Computed values

MnAl2Si (P42/mnm)
functional: r2SCAN+rVV10
computed least direct gap: 0.56 eV

Zn2Zr13 (P-1), (101) surface plane
functional: r2SCAN meta-GGA
surface energy: 1.7 J/m2

dysprosium ferrite orthoferrite
functional: r2SCAN+U
remark: 4f moments left out
largest atomic moment: 3.93 μB
magnetisation: 0.00 T
lead of parallel spins over the best other order: -207 meV per magnetic atom
experiment: saturation magnetisation = 0.0128 T

CdFe2O9P2 (Pnma)
functional: r2SCAN+U
shear modulus: 49 GPa
Young's modulus: 125 GPa